According to r2SCAN meta-GGA, the (001) surface of BaBe2N2 in I4/mcm has a surface energy of 0.84 J/m². At the r2SCAN meta-GGA level, the (100) surface of Ti4Zn2O in Fd-3m shows a surface energy of 1.86 J/m². According to r2SCAN meta-GGA, the (331) surface of zinc-blende GaN in F-43m (remark: may be polar) has a surface energy of 2.64 J/m². At the r2SCAN meta-GGA level, the (114) surface plane of D023 MnPd3 in No. 139 shows a surface energy of 1.51 J/m². According to r2SCAN meta-GGA, the (131) surface of Ca2Pd4Ge3 in Cmce has a surface energy of 0.97 J/m². At the r2SCAN meta-GGA level, the (131) surface plane of orthorhombic Sc4SiS2 in No. 36 shows a surface energy of 1.08 J/m². At the r2SCAN meta-GGA level, the (011) surface plane of orthorhombic indium oxyfluoride (InOF) in No. 70 shows a surface energy of 0.89 J/m². According to r2SCAN meta-GGA, the (111) surface plane of orthorhombic MgRhGe2 in No. 63 has a surface energy of 1.02 J/m². At the r2SCAN meta-GGA level, the (121) surface plane of tetragonal Ni4Ir in No. 87 shows a surface energy of 2.13 J/m². According to r2SCAN meta-GGA, the (100) surface plane of orthorhombic Sc4Pt7Si2 in No. 55 has a surface energy of 1.93 J/m². At the r2SCAN meta-GGA level, the (11-20) surface of Sb3AsTe3 in R3m shows a surface energy of 0.40 J/m². At the r2SCAN meta-GGA level, the (20-1) surface plane of monoclinic Y2OsGa3 in No. 8 shows a surface energy of 1.14 J/m². According to r2SCAN meta-GGA, the (221) surface plane of tetragonal ZrNi4As2 in No. 136 has a surface energy of 1.57 J/m². At the r2SCAN meta-GGA level, the (110) surface of CsHg8 in I4/mmm shows a surface energy of 0.17 J/m². At the r2SCAN+rVV10 level, the (011) surface plane of monoclinic Ag2ZnSnSe2S2 in No. 5 shows a surface energy of 0.48 J/m². According to r2SCAN meta-GGA, the (2-1-16) surface plane of rhombohedral Mn2Ti3Sn(PO4)6 in No. 146 (remark: may be polar) has a surface energy of 0.69 J/m². According to r2SCAN meta-GGA, the (001) surface plane of orthorhombic ZrTiC in No. 59 has a surface energy of 1.85 J/m². At the r2SCAN meta-GGA level, the (15-1) surface plane of monoclinic Na4SnO3 in No. 9 shows a surface energy of 0.59 J/m². According to r2SCAN meta-GGA, the (110) surface plane of gamma-copper(I) iodide in No. 216 has a surface energy of 0.14 J/m². According to r2SCAN meta-GGA, the (114) surface of scheelite-type YVO4 in I41/a has a surface energy of 1.00 J/m². At the r2SCAN+U level, the (110) surface of Ca2MnF6 in P42/mnm shows a surface energy of 0.56 J/m². At the r2SCAN meta-GGA level, the (11-20) surface plane of C14 TiZn2 in No. 194 shows a surface energy of 1.78 J/m². At the r2SCAN+rVV10 level, the (010) surface plane of orthorhombic RaBiO2Br in No. 63 (remark: may be polar) shows a surface energy of 1.16 J/m². At the r2SCAN meta-GGA level, the (112) surface plane of orthorhombic NaFe2GeN in No. 63 shows a surface energy of 1.01 J/m².